Simulation summary

Crystal & System & Theory & Si-I distance (breaking bond) [Å] & Si-I Mayer bond order (breaking bond) & Si-Cl distance (breaking bond) [Å] & Si-Cl Mayer bond order (breaking bond) & Si-Cl distance (forming bond) [Å] & Si-Cl Mayer bond order (forming bond) \\
\hline
transition state for gas-phase ligand exchange between SiH$_2$I$_2$ and SiCl(CH$_3$)$_3$ to give SiH$_2$ClI and SiI(CH$_3$)$_3$ & singlet path & ωB97X-D3(BJ) & 2.90 & 0.49 & 2.44 & 0.50 & 2.15 & 0.86 \\